With HSE06 with spin–orbit coupling, we obtain for holes in niobium tetratelluride (P4/mcc) a Seebeck coefficient at 300 K (doping 1e+18 per cm³) of -7 μV/K, a Seebeck coefficient at 300 K (doping 1e+19 per cm³) of -7 μV/K, a Seebeck coefficient at 300 K (doping 1e+20 per cm³) of -7 μV/K and a Seebeck coefficient at 300 K (doping 1e+21 per cm³) of -8 μV/K.
Calculations on In3AsTe3 (Cm) (temperature: 600 K) with r2SCAN+rVV10 yield a lattice thermal conductivity of 1.0 W/(m K), an isotopically pure lattice thermal conductivity of 1.0 W/(m K), a lattice thermal conductivity in 100 nm grains of 0.84 W/(m K), a lattice thermal diffusivity of 0.83 mm²/s, an isochoric heat capacity of 1.23 MJ/(m³ K) and a heat capacity weighted anharmonic linewidth percent of frequency of 4.1.
Calculations on MgZn3Se4 (P-43m) with DFT (r2SCAN) yield a band gap's slope at 300 K of -0.50 meV/K, a band gap's zero point shift of -97 meV, a band gap's shift at 300 K of -201 meV, a band gap's change from 0 to 300 K of -104 meV and a mean electronic permittivity of 5.80.
With DFT (r2SCAN), we obtain for CdZnO2 (P3m1) a rms displacement along one axis at 0 K (Cd) of 0.043 Å, a rms displacement along one axis at 0 K (Zn) of 0.044 Å and a rms displacement along one axis at 0 K (O) of 0.057 Å.
Calculations on BaCr2As2 (I4/mmm) with DFT (r2SCAN) yield a vibrational free energy (50 K) of 27 meV/atom, a vibrational free energy (100 K) of 22 meV/atom, a vibrational free energy (200 K) of 0.0 meV/atom, a vibrational free energy (298 K) of -33 meV/atom, a vibrational free energy (600 K) of -178 meV/atom and a vibrational free energy (1000 K) of -430 meV/atom.
Calculations on SrZr(BO3)2 (R-3) (temperature: 300 K) with DFT (r2SCAN) yield a frequency below which heat is carried in 100 nm grains (50%) of 77 cm-1 and a frequency below which heat is carried in 100 nm grains (90%) of 201 cm-1.
With DFT (r2SCAN), we obtain for KLa2NbO6 (C2/m) (remark: without LO-TO splitting) a top optical phonon of 794 cm-1.
Calculations on InGeSe (R-3m) with r2SCAN and r2SCAN+rVV10 yield a static permittivity of 12.